Compound  Symmetry  System  Theory  Remark  Result
TiSi4TaC6  P3m1  -1.2% biaxial strain in the (10-10) plane  WC  doubtful: the average over energy may be far from the value at the Fermi level itself, and can even change the other way  density of states N(E) averaged over approximately E_F ± 0.4 eV 0.168 states/eV per atom
CaYCu2Ge2  #164  -  HSE06  -  min. optical phonon freq. at Γ (imag. as negative) 47.85 cm^-1
ScV2N2  #71  -  optB86b-vdW  -  density of states N(E) averaged over approximately E_F ± 0.2 eV 0.528 states/eV per atom
MgCu2Zn2O5  #160  in the MgCd2Zn2O5 lattice  GGA-PBEsol  -  theoretical band gap 0.00 eV